Calculated properties

Formula & Symmetry & Case & experiment & Theory & Remark & Result \\
\hline
FeRhAu & P4/nmm, #129 & - & - & MACE-MPA-0 (machine-learned potential) & - & formation enthalpy 0.05 eV/atom \\
YbFe2Ge2 & I4/mmm & spins alternating (001) planes & - & r²SCAN & - & maximum atom-resolved spin moment 2.702 Bohr magnetons; total energy with respect to the ferromagnetically initialised solution 6.64 meV per Fe atom \\
C$_5$H$_{13}$O$_3$P & P2$_1$/c, #14 & - & - & HSE06+D3 & - & calculated bandgap energy 6.59 eV \\
Zn$_2$Gd & Fd$\bar{3}$m, #227 & - & - & GGA-PBEsol & - & atomic volume 18.5 Å³ per atom \\
MnAg$_4$Sn & R3m, #160 & - & - & GGA-PBEsol & - & formation enthalpy 0.24 eV/atom \\
CaTiMnP$_2$ & I$\bar{4}$m2, #119 & - & - & PET-OMat-S (machine-learned potential) & doubtful: it relaxed to a cell whose proportions differ from the given one's by over 8% & formation enthalpy -0.91 eV/atom \\
TiSn$_3$S$_4$Te$_4$ & C2, #5 & (100) plane strained biaxially by -1.5% & - & GGA-PBEsol & - & calculated bandgap energy 0.00 eV \\
RbLi2CrO4 & I-42m & spins alternating (101) planes & - & GGA-PBEsol & - & net magnetic moment μ 0.00 μB per atom \\
84R-silicon carbide & R3m, #160 & - & SiC (3C, F-43m): smallest direct gap = 6.0 eV (298 K) & r²SCAN50 & - & calculated minimum direct energy gap 6.777 eV \\
rhombohedral Ca4As2BrI & No. 166 & - & - & PET-MAD-S 1.6 (machine-learned potential) & without LO-TO splitting & highest optical phonon frequency at Γ 240 1/cm \\
Sc$_3$Au$_2$Ag & P4/mmm, #123 & - & - & r²SCAN & - & DOS near E$_F$ (about ±0.2 eV) 0.648 states/eV per atom \\
IrAlO$_4$ & I4$_1$md, #109 & - & - & r²SCAN & - & length of lattice vector a 6.255 Å; cell length c 5.965 Å; crystallographic density D$_x$ 8.059 g cm⁻³; ⟨d$_{NN}$⟩ 1.885 Å \\